Computed values

1. Ag6Ba12Ga in Im-3, #204: DFT-r2SCAN electrons per atom (filled shells, Ga 4p) 3.5, band centre from the Fermi level (filled shells, Ga 4p) -0.51 eV
2. Cu4MgSr in F-43m, #216: DFT-r2SCAN electrons per atom (filled shells, Cu 3d) 9.8, band centre from the Fermi level (filled shells, Cu 3d) -2.94 eV
3. K2CeBr4F2 in C2/m: r²SCAN+rVV10 electrons per atom (filled shells, Br 4p) 5.4, band centre from the valence band top (filled shells, Br 4p) -1.33 eV, electrons per atom (filled shells, F 2p) 5.4, band centre from the valence band top (filled shells, F 2p) -3.68 eV
4. AlBLa2Pt6 in I4mm, #107: DFT-r2SCAN electrons per atom (filled shells, Al 3p) 2.2, band centre from the Fermi level (filled shells, Al 3p) -3.74 eV, electrons per atom (filled shells, B 2p) 2.4, band centre from the Fermi level (filled shells, B 2p) -4.45 eV
5. MgO3Zn2 in Imm2, #44: DFT-r2SCAN electrons per atom (filled shells, Zn 3d) 9.9, band centre from the valence band top (filled shells, Zn 3d) -4.37 eV, electrons per atom (filled shells, O 2p) 5.4, band centre from the valence band top (filled shells, O 2p) -2.56 eV
6. RbTe3TlZr in P21/m, #11: r²SCAN+rVV10 electrons per atom (filled shells, Te 5s) 1.8, band centre from the valence band top (filled shells, Te 5s) -10.82 eV, electrons per atom (filled shells, Te 5p) 4.6, band centre from the valence band top (filled shells, Te 5p) -2.30 eV
7. Cs2LiPuAt6 in Fm-3m: r²SCAN+rVV10 electrons per atom (filled shells, At 6p) 5.4, band centre from the Fermi level (filled shells, At 6p) -2.25 eV
8. InLa8 in C2/m, #12: DFT-r2SCAN electrons per atom (filled shells, La 5d) 2.3, band centre from the Fermi level (filled shells, La 5d) -0.91 eV, electrons per atom (filled shells, La 4f) 0.1, band centre from the Fermi level (filled shells, La 4f) -0.59 eV, electrons per atom (filled shells, In 5s) 1.2, band centre from the Fermi level (filled shells, In 5s) -5.23 eV
9. CdH2S2 in P-1, #2: r²SCAN+rVV10 electrons per atom (filled shells, Cd 4d) 10, band centre from the valence band top (filled shells, Cd 4d) -7.43 eV, electrons per atom (filled shells, H 1s) 0.5, band centre from the valence band top (filled shells, H 1s) -4.62 eV, electrons per atom (filled shells, S 3p) 4.8, band centre from the valence band top (filled shells, S 3p) -2.27 eV
10. LaS4SiTl in P21, #4: r²SCAN+rVV10 electrons per atom (filled shells, Si 3p) 2.2, electrons per atom (filled shells, S 3p) 4.7, band centre from the valence band top (filled shells, S 3p) -1.82 eV
11. DyRh3B2 in P6/mmm: DFT-r2SCAN electrons per atom (filled shells, Dy 5d) 2.0, band centre from the Fermi level (filled shells, Dy 5d) -2.99 eV, electrons per atom (filled shells, Rh 4d) 8.2, band centre from the Fermi level (filled shells, Rh 4d) -3.33 eV, electrons per atom (filled shells, B 2p) 2.4, band centre from the Fermi level (filled shells, B 2p) -4.35 eV
12. Al3IrMg2 in P63/mmc, #194: DFT-r2SCAN electrons per atom (filled shells, Ir 5d) 8.4, band centre from the Fermi level (filled shells, Ir 5d) -2.97 eV, electrons per atom (filled shells, Al 3p) 2.7, band centre from the Fermi level (filled shells, Al 3p) -3.73 eV
13. Au6NiPd12 in R-3, #148: DFT-r2SCAN electrons per atom (filled shells, Ni 3d) 8.5, band centre from the Fermi level (filled shells, Ni 3d) -2.62 eV, electrons per atom (filled shells, Pd 4d) 9.4, band centre from the Fermi level (filled shells, Pd 4d) -2.28 eV, electrons per atom (filled shells, Au 5d) 9.7, band centre from the Fermi level (filled shells, Au 5d) -4.04 eV
14. CrCuS4V in Imma, #74: DFT-r2SCAN electrons per atom (filled shells, S 3p) 4.7, band centre from the Fermi level (filled shells, S 3p) -3.50 eV
15. C34H28Cl4Cu2N2O8 in P-1, #2: r²SCAN+rVV10 electrons per atom (filled shells, N 2p) 3.2, band centre from the valence band top (filled shells, N 2p) -4.86 eV, electrons per atom (filled shells, H 1s) 0.7, band centre from the valence band top (filled shells, H 1s) -6.18 eV, electrons per atom (filled shells, Cu 3d) 9.2, band centre from the valence band top (filled shells, Cu 3d) -2.38 eV
16. half-Heusler RuSbTa: DFT-r2SCAN electrons per atom (filled shells, Ta 5d) 3.8, band centre from the valence band top (filled shells, Ta 5d) -2.11 eV, electrons per atom (filled shells, Ru 4d) 7.5, band centre from the valence band top (filled shells, Ru 4d) -2.45 eV, electrons per atom (filled shells, Sb 5s) 1.5, band centre from the valence band top (filled shells, Sb 5s) -10.15 eV